## SiH₂I₂* → SiH₂I* + I* on the Ni-terminated (100) surface of δ-Ni₂Si (b < a < c setting) with 2.9 PF₃/nm² preadsorbed, supercell area of 1.05 nm²
optB88-vdW//rev-vdW-DF2 results
remark: the same calculation in rev-vdW-DF2 missed its lab check on clean surfaces' barriers; the layer rearranges into a higher form than its reference, and a lower one may exist
reverse activation barrier from the separately adsorbed products: 1.02 eV
transition-state energy referenced to the vapor-phase reactant: -1.97 eV
transition-state energy relative to that on the clean surface, both referenced to the gas phase: 0.28 eV

## SiCl₂* dissociation into SiCl* and Cl* on Si-terminated Mo₃Si(110) with 14.8 preadsorbed F atoms per nm², supercell area of 1.35 nm²
RPBE//rev-vdW-DF2 results
remark: the surface itself rearranges; the layer rearranges into a higher form than its reference, and a lower one may exist; the layer has a lower arrangement that the search missed; the barrier may be too high, as the path starts above the reactants' lowest state; counts from the reactant's rearranged layer; the top may be too high, as its layer is in a higher form than the reactant's; may include a further rebuilding of the surface; only an estimate, as no saddle converged
reverse activation barrier from the separately adsorbed products: 1.45 eV

## SiH₂I–I bond-breaking step SiH₂I₂* → SiH₂I* + I* on Si-terminated t-MoSi₂(112) with 1.8 C₆H₆ nm⁻² preadsorbed, supercell area of 1.65 nm²
optB88-vdW//rev-vdW-DF2 results
remark: the same calculation in rev-vdW-DF2 missed its lab check on clean surfaces' barriers; an adsorbed state may be short-lived
reverse activation barrier from the separately adsorbed products: 1.42 eV

## HCOOH(a) → HCOO(a) + H(a) on Ru(101̄5) precovered with 1.2 2,3-dimethylbutadiene/nm², 1.69 nm² cell, dmbd: 2,3-dimethylbutadiene
r2SCAN+rVV10//rev-vdW-DF2 results
remark: the same calculation in rev-vdW-DF2 missed its lab check on clean surfaces' barriers
reverse activation barrier from the separately adsorbed products: 1.90 eV

## reaction AlH(CH₃)₂* → AlH(CH₃)* + CH₃* on Al/Ir-terminated IrAl(110) precovered with 9.8 F per nm², supercell area of 1.02 nm²
rev-vdW-DF2 results
remark: this method missed its lab check on clean surfaces' barriers; the surface itself rearranges; the layer rearranges into a higher form than its reference, and a lower one may exist; an adsorbed state may be short-lived; the layer has a lower arrangement that the search missed; the saddle has no imaginary mode on a rigid slab; the search may have missed a lower arrangement of the layer; may include a further rebuilding of the surface
reverse activation barrier from the separately adsorbed products: 0.63 eV

## bond-breaking step HCOOH* → HCOO* + hydrogen adatom on rhodium (111) with a preadsorbed CH₂CHCH₂ density of 3.0 nm⁻², supercell area of 1.01 nm²
RPBE//rev-vdW-DF2 results
reverse activation barrier from the separately adsorbed products: 0.80 eV
transition-state energy relative to that on the clean surface, both referenced to the gas phase: 0.25 eV

## the reaction SiH3Cl* → SiH2Cl* + H* on Si-terminated C54-TiSi2(111) precovered with 5.9 I per nm², 1.36 nm² cell
r2SCAN+rVV10//rev-vdW-DF2 results
remark: the same calculation in rev-vdW-DF2 missed its lab check on clean surfaces' barriers; the surface itself rearranges; the layer has a lower arrangement that the search missed; the saddle has no imaginary mode on a rigid slab; the layer rearranges into a higher form than its reference, and a lower one may exist
reverse activation barrier from the separately adsorbed products: 0.35 eV

## reaction SiH2I2* → SiH2I* + I* on Si-terminated IrSi(011) (axes b < a < c) precovered with 4.4 PF3 per nm², supercell area of 1.57 nm²
optB88-vdW//rev-vdW-DF2 results
remark: the same calculation in rev-vdW-DF2 missed its lab check on clean surfaces' barriers; an adsorbed state may be short-lived
reverse activation barrier from the separately adsorbed products: 1.54 eV